DFT results

Task: estimate the DFT (LDA) result for AgBi<sub>2</sub>Se<sub>3</sub>Cl(010) surface (space group P2<sub>1</sub>/m) (8.2 Å thick).
Answer: electron affinity 4.6 eV

Task: estimate the r²SCAN+SOC result for CdHg<sub>4</sub>ZnS<sub>6</sub>(010) surface (space group Cm) (18.4 Å thick).
Answer: electron affinity 5.1 eV

Q: What does DFT-PBEsol give for La<sub>2</sub>ZnCrO<sub>6</sub>(11-20) surface (space group R-3) (11.1 Å thick)?
A: The electron affinity is 4.5 eV.

Q: What does GAM give for SnSi<sub>4</sub>C<sub>2</sub>Ge<sub>3</sub>(100) surface (space group Imm2) (7.0 Å thick)?
A: The electron affinity is 4.3 eV.

Q: What does DFT (LDA) give for CsVMo<sub>2</sub>O<sub>8</sub>(10-10) surface (space group P-3m1) (9.8 Å thick)?
A: The electron affinity is 4.6 eV.

Q: What does r²SCAN+SOC give for La<sub>3</sub>NPSb(010) surface (space group P2<sub>1</sub>/m) (12.9 Å thick)?
A: The electron affinity is 2.5 eV.

As measured, ZrO2 (phase not stated) has an electron affinity of 2.5 eV.
Task: estimate the optPBE-vdW result for the (110) surface of monoclinic ZrO2 (space group P21/c) (3.6 Å film).
Answer: electron affinity 2.9 eV

Q: What does SOGGA give for the (11-20) surface of NaYTl2Cl6 (space group R-3) (15.0 Å film)?
A: The electron affinity is 3.1 eV.

Task: estimate the DFT-r2SCAN result for Nb substituting for W in a sheet of WO2F2 (25% Nb).
Answer: electron affinity 8.8 eV

Task: estimate the r²SCAN+D3(BJ)-ATM+SOC result for Ga2SSeTe(010) (space group Cm, No. 8) (film thickness 9.7 Å).
Answer: electron affinity 3.8 eV

Q: What does DFT-PBEsol give for Mg<sub>2</sub>Pb<sub>3</sub>S<sub>3</sub>Se<sub>2</sub>(11-20) surface (space group R3m) (6.0 Å thick)?
A: The electron affinity is 4.2 eV.

Q: What does DFT-HSE06 give for Hg<sub>2</sub>SSe(110) surface (space group I-42d) (10.6 Å thick)?
A: The electron affinity is 4.8 eV.

Q: What does DFT-r2SCAN give for InGaPSb(11-20) surface (space group P3m1) (4.2 Å thick)?
A: The electron affinity is 3.8 eV.

When MnO2 (β, P42/mnm) is measured, the electron affinity is 5.29 eV (pyrolytic, n-type, high vacuum after heat treatment).
Q: What does DFT-PBEsol give for hollandite-type manganese(IV) oxide(110) surface (20.6 Å thick) (remark: not the ground state)?
A: The electron affinity is 6.7 eV.

Q: What does DFT-PBEsol give for CuHgSI(010) surface (space group Pna2<sub>1</sub>) (8.3 Å thick)?
A: The electron affinity is 4.2 eV.

Q: What does HISS give for a 2D sheet of HfTiSnS6 (space group Cm, No. 8) (2 layers thick) (remark: doubtful)?
A: The electron affinity is 5.6 eV.